Computed values

2H-MoS₂ (P6₃/mmc, hexagonal), Hᵢ center
functional: HSE06 hybrid DFT
closest hydrogen–sulfur distance, charge state +1: 1.36 Å
closest hydrogen–sulfur distance, charge state 0: 1.37 Å
closest hydrogen–sulfur distance, charge state -1: 1.41 Å

2H-WS2 (P63/mmc), interstitial H
functional: HSE06 hybrid DFT
closest hydrogen–sulfur distance, charge state 0: 1.41 Å
closest hydrogen–sulfur distance, charge state -1: 1.43 Å